Simulation summary

compound  space group  case  method  result
HfTi2VO8  Pmmm  -  CHGNet 0.3.0 (machine-learned potential)  VRH shear modulus G 73.74 GPa; polycrystalline Young's modulus (Hill) 199.0 GPa; Poisson's ratio (Voigt–Reuss–Hill average) 0.350; aggregate compressional wave velocity VP 7.510 km/s; transverse acoustic velocity vT in polycrystalline form 3.612 km/s; Debye temperature from elastic constants 542.0 K
Ta2Nb3N5  R-3m, rhombohedral  at 5 gigapascals  optB88-vdW  DOS near EF (about ±0.2 eV) 0.456 states/eV per atom
In5NP4  R3m  -  MACE-MPA-0 (machine-learned potential)  B0 71 GPa
TaWMoP3  P-6m2, hexagonal  P-6m2 configuration, 14% heteroatomic pairs  DFT-PBEsol  calculated density 10.50 g/cm3; mean NN distance 2.457 Å; unit cell dimension a 3.231 Å; c 19.37 Å